Computed values

| crystal | symmetry | theory | shear modulus [GPa] | Young's modulus [GPa] | Poisson ratio | density [g/cm³] | hydrostatic bulk modulus [GPa] | universal anisotropy index |
|---|---|---|---|---|---|---|---|---|
| orthorhombic Sr2CoInO5 | Cmc2_1 | r2SCAN+U | 53.3 | 133 | 0.25 | 5.83 | 87.4 | 0.48 |
| tetragonal MgZn3Te4 | I-42m | r2SCAN+rVV10 | 20.8 | 54.6 | 0.31 | 5.16 | 48.2 | 0.72 |